Calculated properties

Within r2SCAN+rVV10, Al(100) slab, initially bare, with I surface coverage of 3.1 atoms per square nanometre (1.27 nm² slab cell) (remark: a rebuilt layer, which a real surface needn't reach) is found to have a mean Bader charge of added I bonded to 2 Al of -0.74 e and a ⟨d(I–Al)⟩ for added I bonded to 2 Al of 2.742 Å.